DFT results

Calculations on Fe on Sn's site in rutile SnO2 (P42/mnm) (charge +1, 3 unpaired electrons, no free-carrier scattering, 1e20 defects/cm³, averaged over directions) with r2SCAN + T-matrix and Boltzmann transport (remark: this method missed its lab check on dopants that give free carriers; the defect's scattering is probably a little low; leaves out scattering by the defect's spin or reorientation; the change in the bonds probably reaches beyond the atoms calculated) yield a 300 K lattice thermal conductivity with phonon MFPs boundary-limited to 20 nm of 10.4 W m⁻¹ K⁻¹, a 300 K lattice thermal conductivity with phonon MFPs boundary-limited to 100 nm of 19.0 W m⁻¹ K⁻¹ and a 300 K lattice thermal conductivity with phonon MFPs boundary-limited to 1000 nm of 29.7 W m⁻¹ K⁻¹.

Calculations on Si-doped polar orthorhombic HfO2 (Pca2₁) with Si on 6.25% of cation sites (biaxially strained (-2%) (111) film, single Hf30Si2O64 SQS, coherent polarization reversal through the tetragonal structure) with r2SCAN+rVV10 (remark: not checked against measurements; the tetragonal structure is distorted) yield a relative energy of the reversed state (initial state = 0, dopants not redistributed) of 0.7 meV per formula unit, a Ps = ΔP/2 along the c axis of 40.6 μC/cm2 and an OOP spontaneous polarization of 24.4 μC/cm2.

Calculations on the reaction N-H* + MoF6 → N-MoF5* + HF at a full inhibitor layer of acetic acid (bound by AcOH + NH2* → C2H3O2* + NH3; 4.3 per nm²), less one molecule per cell, on a-Si3N4 with 4.3 NH2/nm² and 4.3 NH/nm² (1.16 nm² surface unit cell, gas-phase pressure of 10 Pa) with transition-state theory on r2SCAN+rVV10 (remark: not checked against measurements; its edge-sharing tetrahedra may be unusually reactive; one patch of a glass that a learned potential made; the slab has a lower form; with estimated vibrations) yield a base-10 logarithm of the product desorption rate constant in s⁻¹ at 400 °C of 11.9 and a log10 γ (γ = reaction probability per collision) at 400 °C of -6.6.

With HSE06 + Boltzmann transport with a constant mean free path, we obtain for OsSi (Pm-3m) (r2SCAN structure) (remark: the same calculation in r2SCAN missed its lab check; the mean Hall coefficient's sign depends on the scattering that is assumed) a weak-field ordinary Hall coefficient at 295 K of 0.216 ×10⁻¹⁰ m³/C.

Calculations on an O vacancy with added N near the interface of amorphous Al2O3 on amorphous InGa3Zn2O8 (0.3 Å into the amorphous InGa3Zn2O8 from interface 1) with HSE06 hybrid DFT (remark: one site in one model; a metastable level; the glass itself may hold the carrier; includes a wider rearrangement of the stack; this method missed its lab check) yield a +2/+1 trap level above the valence band edge of amorphous InGa3Zn2O8 of 2.43 eV.

Calculations on the reaction CH3NH* → CH3* + NH* on Ir(111) with harmonic transition-state theory on r2SCAN+rVV10//rev-vdW-DF2 (remark: the same calculation in rev-vdW-DF2 missed its lab check on barriers) yield a 200 °C forward rate constant, log10(k/s⁻¹) of -4.4, a 300 °C forward rate constant, log10(k/s⁻¹) of -1.3, a 400 °C forward rate constant, log10(k/s⁻¹) of 0.9 and a log10 kb (s⁻¹ per site, unit coverages) at 300 °C of -5.9.

With harmonic transition-state theory on r2SCAN+rVV10//rev-vdW-DF2, we obtain for the reaction Rh(acac)(CO)2* → Rh(acac)(CO)* + CO* on Rh(111) precovered with 10.2 H per nm² (1.57 nm² cell, acac: acetylacetonate) (remark: the same calculation in rev-vdW-DF2 missed its lab check on clean surfaces' barriers; the slab's lower magnetic state isn't used; may be too fast, as any rise to the separated fragments isn't counted) a 200 °C forward rate constant, log10(k/s⁻¹) of 10.2, a 300 °C forward rate constant, log10(k/s⁻¹) of 10.8, a 400 °C forward rate constant, log10(k/s⁻¹) of 11.1 and a log10 of the reactive sticking probability at 300 °C, assuming no blocking by the layer of 0.0.

Calculations on an inhibitor layer of 1-hexyne (bound by BuCCH → C6H9* + ½ H2) on bare Ru(0001) slab (slab cell with a surface area of 1.57 nm²) with rev-vdW-DF2//r2SCAN+rVV10 (remark: r2SCAN+rVV10 missed its lab check on layers' densities and losses) yield a reaction energy per added molecule from 4.4 to 5.1 per nm² of -1.65 eV, a reaction energy per added molecule from 5.1 to 5.7 per nm² of -1.95 eV, a reaction energy per added molecule from 5.7 to 6.3 per nm² of -1.54 eV and a reaction energy per added molecule from 6.3 to 7 per nm² of 1.76 eV.

Calculations on an O atom (bonded to 1 In, 1 Ga and 2 Zn; to 1 In, 1 Ga and 1 Zn without the defect; 3.13 Å from the defect) at interstitial H (charge -1; as H on metal; nearest metals In at 1.8 Å, In at 2.5 Å, In at 2.9 Å, In at 3.2 Å and Zn at 3.3 Å) in a-InGaZnO (In:Ga:Zn = 2:1:3) with r2SCAN meta-GGA (remark: not checked against measurements; a learned potential made the glass; usually not the lowest form at this charge; without the cell's charged background, about 0.2 eV higher per unit of positive charge; with the core hole its sign may differ) yield an O 1s binding energy shift in the initial-state approximation, relative to the O mean in the pristine film of -0.33 eV and a defect-induced initial-state shift in the O 1s binding energy of the same atom of 0.19 eV.

With rev-vdW-DF2, we obtain for gaseous Zn(C14H24N)(C5Me5) (C14H24N has SMILES Cc1c(C)c(C)[c-](CCCN(C)C)c1C) (from the crystal with space group P21/c, 4 formula units per primitive cell) a net dipole moment of 4.11 D, an average Zn–C bond length of 2.049 Å and an average Zn–N bond length of 2.252 Å.

Calculations on the reaction Ti(N(CH3)2)4* → Ti(N(CH3)2)3* + N(CH3)2* on Si-terminated C54-TiSi2(111) precovered with 8.8 Si per nm² (1.82 nm² cell) with rev-vdW-DF2 (remark: the barrier may be far too high, as the path may not begin at the reactant's lowest pose; the search may have missed a lower arrangement of the layer; DFT didn't follow the whole path) yield a titanium-nitrogen distance in the activated complex (bond being broken) of 1.99 Å, a transition-state imaginary-mode wavenumber with immobile slab atoms, sign dropped of 16 cm^-1, a Q_ads^TS (Bader, net) of 0.09 e and a change in forward activation energy on including zero-point energy of -0.06 eV.

With r2SCAN+rVV10, we obtain for 2,4-dimethyl-1,3-pentadiene adsorbed on hydroxylated α-Al2O3(0001), with 15.3 bridging OH per nm² (intact molecule, surface coverage 0.73 nm^-2) a minimum non-bonding separation of adsorbate C from surface H of 2.37 Å.

Calculations on H2O adsorbed on the bare (110) facet of Mo (intact molecule, surface coverage 0.89 nm^-2) with r2SCAN+rVV10 (remark: this method missed its lab check; at best metastable, as a reacted form is lower in r2SCAN+rVV10) yield an adsorbate binding energy Eb (more negative = stronger binding) of -0.80 eV.

Calculations on O_i in a-In-Zn-O (In:Zn = 2:1) (at a site where it rests at charge 0 as a peroxide ion, with O bonded to Zn at 2.02 Å, In at 2.31 Å, and O bonded to In at 2.12 Å, Zn at 2.15 Å, Zn at 2.16 Å, Fermi level at the conduction band minimum, against ½O2) with HISS (remark: a learned potential made the glass; not checked against measurements, and a related check on crystals missed; one site in one model) yield an energy of formation for charge state 0 of 0.75 eV and an energy of formation for charge state -2 of -1.21 eV.

Calculations on an isolated pair of neutral Rb and Re atoms (lowest electronic state found, classical scattering by the repulsive part of the potential, by centre-of-mass energy) with scalar-relativistic PBE0 (remark: not checked against measurements) yield a diffusion cross section at 100 eV of 5.05 Å², a diffusion cross section at 300 eV of 3.26 Å², a diffusion cross section at 1000 eV of 1.84 Å² and a diffusion cross section at 3000 eV of 1.02 Å².

With PBE0-D3(BJ)/SMD//B3LYP-D4, we obtain for the cleavage of the Ge–O bond by H2SO4 in water for the Ge(OH)3-OSiH3 cluster model of oxidized SiGe (with 3 extra water molecules treated explicitly, 1 mol L⁻¹ preassembled etchant, via an associative pathway) (remark: this method missed its lab check) an overall free-energy barrier ΔG‡ (25 °C, largest climb from the reactants or any earlier minimum) of 40.9 kJ mol⁻¹ and a log10 of the pseudo-first-order Eyring rate constant per bond in s⁻¹ at 25 °C and 1 mol/L preassociated etchant of 5.6.

Calculations on defect complex of Mg_In and H near the interface of amorphous HfO2 on amorphous In2O3 (3.0 Å into the a-In2O3 from interface 1) with r2SCAN meta-GGA (remark: one site in one model; includes a wider rearrangement of the stack; its depth differs with its charge; not checked against measurements) yield a dissociation energy for release of a free H atom, EF = E_VBM of a-In2O3 of 5.13 eV.

Calculations on wurtzite GaN with 16.7% Sr and 16.7% Ge on the cation sublattice (0 GPa, Ga32Sr8Ge8N48 quasirandom supercell, single configuration) with r2SCAN+rVV10 yield a mean qB(Ga) of 1.63 e, a mean qB(Sr) of 1.45 e, a mean qB(Ge) of 2.01 e and a mean qB(N) of -1.67 e.

Calculations on gaseous CrO2Br2⁺ (doublet, rearranged, cation of: dibromodioxochromium) with ωB97X-D3(BJ) yield a lowest Hirshfeld atomic spin density among the O atoms of -0.17, a maximum Hirshfeld spin population ρs(O) of -0.01, a lowest Hirshfeld atomic spin density among the Br atoms of -0.06 and a maximum Hirshfeld spin population ρs(Br) of 0.01.

Calculations on the solute Mn on the (100) surface of Cu (Fm-3m) (unreconstructed, with the step along [011], on the vicinal (9 -1 1) surface with terraces 11.4 Å wide, one Mn per 7.6 Å of step, with Mn in place of a top-layer Cu atom at the step's foot) with GGA-PBEsol yield a Mn magnetic moment of 3.8 Bohr magnetons.

Calculations on an In atom (neighbours O at 2.08, 2.20, 2.21, 2.26, 2.27 and 2.27 Å; nearest metal Ga at 3.07 Å) in a-InGaZnO (In:Ga:Zn = 1:3:6) (defect-free quenched configuration #2) with r2SCAN ΔSCF (remark: not checked against measurements; a learned potential made the glass) yield an indium 3d core-level binding energy minus its mean value in the film without defects of -0.13 eV.

Calculations on Si(OEt)4 adsorbed on amorphous InGaZnO4 with 6.9 OH per nm² (coverage 0.86 per nm², intact) with HSE06-D3//r2SCAN+rVV10 (remark: not checked against measurements; partly dissociated, with a bond stretched by over 18%; one small patch, and a learned potential made the glass; the surface is metastable, as it has a lower form; a bond of the surface opens) yield an adsorbate binding energy Eb (more negative = stronger binding) of -1.66 eV.

Calculations on Al9Co2Sr (No. 191) (geometry optimized at the r²SCAN level) with r2SCAN + Boltzmann transport with a constant mean free path (remark: not checked against measurements) yield an orbital MR (B ⊥ I, Bλ = 100 T nm, three-axis average) of 0.83 %, an orbital MR (B ⊥ I, Bλ = 1000 T nm, three-axis average) of 23 %, a longitudinal Lorentz-force magnetoresistance Δρ/ρ0 (three-axis mean, B × mean free path = 100 T nm) of 0.29 % and a longitudinal Lorentz-force magnetoresistance Δρ/ρ0 (three-axis mean, B × mean free path = 1000 T nm) of 7.7 %.

With RPBE//rev-vdW-DF2, we obtain for dissociation of adsorbed CH3CHCH into CH2CHCH* and H* on Al-terminated RuAl(100) an ETS − EIS, with the adsorbed reactant as initial state of 1.69 eV.